Calculated properties

Calculations on the aqueous cleavage of the Si-N bond of Si(OSi(OH)3)(OH)2-NHSiH3 (a cluster model of nitride with silica on it) by water (helped by NH3) (1 M etchant, 3 more waters treated explicitly, associative channel) with r²SCAN-D4/SMD//B3LYP-D4 (remark: this method missed its lab check; in ωB97M-V/SMD it lies below a neighboring minimum, so is no barrier from that side) yield a Gibbs free energy change from the isolated reactants to transition state 3 (silicon–nitrogen bond scission) at 25 °C of 10.3 kJ/mol.

With DD-r²SCAN, we obtain for substitutional phosphorus on the silicon site in sinoite (Si2N2O) (overall spin moment 0 μB when the defect charge is +1, 1 μB when it is 0) (remark: one charge is never the lowest (negative U)) a trap level Et − Ev (+/0) of 6.30 eV and a trap depth Ec − Et (+/0) of 1.74 eV.

With r²SCAN on r²SCAN+rVV10 geometries, we obtain for a C atom (bonded to O and W, and to N of the surface; one of 3 alike) of intact adsorbed W(CO)6 on adsorbate-free β-Si3N4(0001) (at a coverage of 0.67/nm²) (remark: the surface is metastable, as it has a lower form; less sure, as electrons probably drifted into a level that the hole pulls down) a Bader charge on C in the core-hole state, including the charge of the hole of -0.09 e and a number of electrons gained by the adsorbate on core-hole formation from Bader analysis, which overestimates the charge transfer of 0.83.

Calculations on Ge on Ga's site next to N on O's site in β-Ga2O3 (C2/m) (charge +1, spin 1/2, on the Ga site with 4 O at a mean 1.84 Å and the O site with 3 Ga at a mean 1.87 Å, about C1 symmetry, nucleus: N with 1 Ge at 1.83 Å and 2 Ga at 1.91 to 2.01 Å, part of the defect and with the most spin) with r²SCAN on HSE06 geometries (remark: in a test radical the isotropic part was over 25% off the all-electron value) yield an a_iso(¹⁴N) of 60.9 MHz and an axial part b of the ¹⁴N hyperfine interaction (A∥ = a_iso + 2b) of 40.6 MHz.

Calculations on an added fluorine atom in amorphous Ru37Ta37N26 (in one cell, at the most stable site, with nearby atoms Ta 2.21, Ta 2.22, N 2.53, Ta 2.55 Å away) with r2SCAN (remark: a learned potential made the glass) yield a F Bader charge of -0.80 e, an estimated partial volume per F atom of 0.7 Å³ and a largest displacement of any host atom (here Ta) of 0.23 Å.

With r²SCAN+rVV10 on rescaled rev-vdW-DF2 geometries, we obtain for the Ge_Si defect 0.4 Å beneath the Sc-terminated (010) surface of ScSi (cell axes ordered c < a < b) (remark: the same calculation in rev-vdW-DF2 missed its lab check on pure metals; run without spin, though it may be magnetic; reference state: run without spin, though it may be magnetic) an E_seg (vs. equivalent site 5.4 Å deep, negative when this site is preferred) of -0.11 eV.

Calculations on interstitial O near the interface of amorphous Al2O3 on monolayer MoS2 (0.4 Å into the monolayer MoS2 from interface 1, bonded to 1 S at charge 0, bonded to 2 Al + 1 H at charge -2) with TASK (remark: one site in one model; a metastable level in HSE06; the defect moves or rebonds away from this site; its depth differs with its charge; the same calculation in HSE06 missed its lab check) yield a Fermi level at the -1/-2 charge-state crossover, relative to the monolayer MoS2 VBM of 1.41 eV.

Calculations on the reaction Ge-Ge + HF → Ge-F + H-Ge of one molecule with one Ge-Ge bond in GeSe with an amorphous structure (at one 2.5 Å bond picked for a low product, with the attacked Ge bonded to 3 Se and 1 Ge, and the leaving Ge to 4 Ge at angles of 82°, 107° and 112° to the bond) with PBE0-D3(BJ) on r²SCAN+rVV10 geometries (remark: a learned potential made the glass) yield a calculated band gap Eg at Γ of the pristine host (no molecule present) of 1.97 eV, a calculated Γ-point band gap of the supercell in the pre-reaction complex of 2.00 eV, a calculated Eg(Γ) at the transition state of 2.11 eV and a calculated supercell band gap at Γ in the product state of 2.15 eV.